First-principles data

- barium selenide [No. 225], on the lattice of PbSe: HSE06@PBE calculated bandgap 2.3 eV [lab value: unstrained BaSe (cubic): band gap 3.6 eV (70 K, direct)]
- B2 MnNi, +2.4% biaxial strain in the (110) plane: PBE+rVV10L (remark: not the ground state) calculated bandgap 0.0 eV [lab value: unstrained MnNi (L1_0, P4/mmm): band gap 0 eV (a metal, no gap)]
- Hf2S6Zr, 2D form, +0.75% biaxial strain in its plane: HSEsol calculated bandgap 2.0 eV
- Cl6CsRbSn [No. 216]: r²SCAN calculated bandgap 3.0 eV
- ordered Na0.5Li0.5AlO2 [No. 7]: revPBE+D3(BJ) calculated bandgap 4.2 eV
- CoFe [P-6m2], -1% uniaxial strain along [0001]: LDA (remark: doubtful) calculated bandgap 0.0 eV [lab value: unstrained CoFe (phase not stated): band gap 0 eV (metallic, no gap)]
- W3MoSe8 [P-6m2], +3% uniaxial strain along [11-20], other dimensions held: r²SCAN+rVV10 calculated bandgap 0.9 eV
- ordered Ga0.5Al0.5N [No. 123]: PBEsol0 calculated bandgap 3.1 eV